First-principles data

HSE06@PBE run on ordered Cd0.25Zn0.75S, (11-20)-oriented film, about 8 Å thick (on the ordered crystal's own axes) finished: theoretical min. direct gap = 3.306 eV
LDA run on Mg3SSe2(11-20) slab (P3m1), 8.3 Å film finished: theoretical min. direct gap = 2.796 eV
HSE run on In3GaTe2Se2 (Cm), sheet, 2 layers finished: theoretical min. direct gap = 1.460 eV
HSE06@PBE run on Ga3AlP2As2(010) slab (Cm), 5.9 Å film finished: theoretical min. direct gap = 1.121 eV
LDA run on rutile germania(100) slab, 6.6 Å film finished: theoretical min. direct gap = 2.489 eV; vs experiment: bulk GeO2 (rutile, P42/mnm): band gap = 4.6 eV
PBE+D3 run on InGa2P2As, (100) film, about 8 Å thick (on the ordered crystal's own axes), with Sb for the outermost As finished: theoretical min. direct gap = 1.289 eV
WC run on Sr2TiSnO6 (I4/m) finished: theoretical min. direct gap = 2.718 eV
PBE0@PBE run on Sr3P4 (Fdd2) finished: theoretical min. direct gap = 2.351 eV